First-principles data

Cu3AsS4(110) (P-43m) by r2SCAN → workfunction 5.44 eV
NiPdGe (P4/nmm), (001) surface, no spin by r2SCAN → workfunction 4.40 eV
full-Heusler Co2CrAl(110) by r2SCAN → workfunction 4.70 eV
BiTh2N2(101) (I4/mmm) by r2SCAN → workfunction 3.88 eV
Ti4PdZn(103) (P4/mmm) by r2SCAN → workfunction 4.28 eV
Sc3TaRu4(114) (I4/mmm) by r2SCAN → workfunction 4.14 eV
Pd6P(10-2) (P21/c) by r2SCAN → workfunction 4.64 eV
Hf2Zr6N(02-21) (P-3m1) by r2SCAN → workfunction 3.80 eV